With HSE06+BSE, we obtain for Ba2PbF6 [Immm, No. 71] (+0.8% isotropic strain within the (010) plane) a binding energy of the first direct exciton of 1.468 eV, a spectral position of the lowest-energy bright exciton of 5.169 eV and a BSE refractive index at 589 nm of 1.718.